DFT results

## amorphous indium zinc oxide with an atomic In:Zn ratio of 5:1, In atom (bonded to 5 O at 2.06 to 2.34 Å), defect-free, melt-quenched sample 2
LAK on r²SCAN geometries results
remark: such values missed their lab check, which had only other elements; a learned potential made the glass; the sign means little, as η is near 1
¹¹⁵In quadrupole coupling C_Q (eQV_zz/h): -220 MHz

## rearranged form of bare C54-TiSi2(001), after adsorbing 3.8 H per nm², reaction 1/2 H2(g) → H(surface), 1.57 nm² supercell
r²SCAN+rVV10 results
remark: not checked against measurements
integral reaction energy at this coverage, averaged from zero coverage: -0.22 eV
ΔE_r averaged over the coverage interval starting at 0.6 nm⁻² and ending at this coverage: -0.19 eV

## rutile GeO2 [P42/mnm], Ti on Ge's site, net spin 0 μB at charge 0 and 1 μB at charge -1
DD-r²SCAN results
remark: such barriers missed their lab check, and real ones can be far lower
ΔE_b for electron capture, q = 0 (classical, from potential energy curves along the configuration coordinate): 0.00 eV
non-radiative electron-capture barrier by Marcus theory, starting from charge state 0: 0.00 eV

## amorphous Al2O3/amorphous Si3N4 heterostructure, N atom (bonded to 2 Si at 1.71 to 1.73 Å and 1 Al at 1.89 Å; 0.2 Å into the amorphous Al2O3 from the interface) in a stack
PBEsol ΔSCF on HSE06 geometries results
remark: atoms' shifts narrowly missed their lab check; one small model of the interface; the band offset between the layers probably has the wrong sign
ΔE_B(N 1s) referenced to the average line position inside the a-Si3N4 layer: -0.37 eV
N 1s binding energy shift without final-state screening, measured from the average line inside the amorphous Si3N4: -0.30 eV
final-state (relaxation) component of the N 1s chemical shift referenced to the mean peak position inside the amorphous Si3N4: -0.07 eV

## free-standing (101) slab of polar orthorhombic (Pca21) ZrO2 with 8 cation layers, polar axis ∥ c, biaxial strain ε = -1.5%, 1 × (OH⁻ on the +P face, H⁺ on the −P face) added per 36 Å² surface cell
one-shot HSE06 on r²SCAN+rVV10 orbitals and geometries results
remark: this method missed its lab check; sensitive to the arrangement of H; the k-mesh can miss a band edge
bulk-based ionization potential (IP) of the positive polar face: 7.01 eV
depth of the bulk valence band maximum below the vacuum level of the negative polar face: 7.04 eV

## Sc(CH3CH(CH2)CH3)I2 on the mixed Al/Sc termination of Al3Sc(111)
rev-vdW-DF2 results
shortest Sc–Al bond length between adsorbate and surface: 2.81 angstrom
d_min(Sc_ads-Sc_surf): 3.46 angstrom
shortest C–Sc bond length between adsorbate and surface: 2.55 angstrom
shortest H–Sc bond length between adsorbate and surface: 2.26 angstrom
shortest I–Sc bond length between adsorbate and surface: 2.94 angstrom
longest Sc-C bond length in the adsorbate: 2.65 angstrom

## amorphous multicomponent oxide with In, Ga and Zn cations in a mole ratio of 1:4:1, Ga atom (bonded to 4 O; 2.86 Å from the defect) at interstitial H (charge +1; as a hydroxyl; nearest metals Ga at 2.4 Å, Ga at 2.6 Å, In at 2.6 Å, Ga at 2.8 Å and Ga at 2.9 Å)
r2SCAN results
remark: not checked against measurements; a learned potential made the glass; includes a lasting rearrangement of the glass; without the cell's charged background, about 0.2 eV higher per unit of positive charge; with the core hole its sign may differ
Ga 1s binding energy shift without final-state effects, relative to the Ga average in the defect-free film: -0.29 eV
initial-state gallium 1s core-electron binding energy minus that of the same atom without the defect: -0.01 eV

## one Se atom on free-standing monolayer h-BN with a divacancy, at the penetration transition state
r²SCAN+rVV10 results
remark: bonds of the sheet break open
distortion energy of the sheet: 1.59 eV
total magnetization: 0.00 μ_B

## 4H-SiC (P63mc) with B on 1.56% of the Si sites (7.6×10²⁰ cm⁻³), periodic array of neutral dopants, site beside 4 C (hexagonal), at the undoped r2SCAN lattice, site symmetry 3m, no spin-orbit coupling
TASK on r²SCAN geometries results
remark: not checked against measurements; another form is close in energy, and other methods may prefer it
carrier group velocity at the Fermi surface divided by that of the pristine host band, corrected for the array's zone folding: 1
Fermi-surface spectral weight of the unfolded band: 88 %
contribution of boron orbitals to the band on the Fermi surface (FS): 1.3 %
wavefunction weight of the undoped band on the replaced atom at k_F: 0.4 %

## reaction cyclo[C(CH(CH3)2)CHCH2C(CH3)CHCH]* → cymene* + H* on Ru(10-11), cymene: p-cymene
optB88-vdW//rev-vdW-DF2 results
remark: the same calculation in rev-vdW-DF2 missed its lab check; the saddle is mainly another motion than the bond's breaking
intrinsic activation energy of the surface step, from the adsorbed reactant: 0.40 eV

## N vacancy near the interface of a Si3N4 layer on the polar faces of GaN, 1.2 Å into the amorphous Si3N4 from interface 1, the Ga face, (0001), of GaN against Si3N4, total charge +2, reaction: H in the N vacancy → the vacancy + H on a nearby anion
HSE06 results
remark: one path at one site in one model; a higher saddle may be missing; more than one step, with one saddle converged; not checked against measurements
E_a,fwd: 2.55 eV

## Ge(100)-p(2×2) (bare surface, buckled dimers), SiHCl3 adsorbed, surface cell area 1.28 nm²
transition-state theory on rev-vdW-DF2//r²SCAN+rVV10 results
remark: this method missed its lab check on desorption
log10(k_des/s⁻¹) for molecular desorption at 150 °C: 12.4

## monoclinic HfO2 [P2_1/c], substitutional carbon on the oxygen site, charge +4, at a 3-fold site of O, C1 symmetry, local vibrational mode: the 3rd highest of 3
PBEsol at r²SCAN's lattice results
remark: its lab check passed, but had no case like this; may lie within the host's longitudinal optical band
harmonic wavenumber: 832 cm-1

## amorphous InGaZnO4 (cooled at 3 K/ps), O atom (bonded to 1 In and 2 Ga; 3.93 Å from the defect) at interstitial H (charge +1; as a hydroxyl; nearest metals Ga at 2.3 Å, In at 2.5 Å, In at 2.8 Å, In at 3.1 Å and Zn at 3.2 Å)
r2SCAN results
remark: not checked against measurements; a learned potential made the glass; without the cell's charged background, about 0.2 eV higher per unit of positive charge; with the core hole its sign may differ
O 1s binding energy shift without final-state effects, relative to the O average in the defect-free film: -0.47 eV
initial-state oxygen 1s core-electron binding energy minus that of the same atom without the defect: 0.11 eV

## one Pd adatom on free-standing graphene with an isolated C vacancy at a biaxial tensile strain of 6%
HSE06+rVV10 on r²SCAN+rVV10 geometries results
remark: not checked against measurements; leaving the opening costs more
trans-sheet penetration energy barrier measured from the as-landed position: 1.26 eV

## the gas-phase dissociative electron attachment e⁻ + MoSF3 → MoSF2 + F⁻
PBE0-D3(BJ)//ωB97X-D3(BJ) results
remark: not checked against measurements
E_th (thermochemical, 0 K): 1.31 eV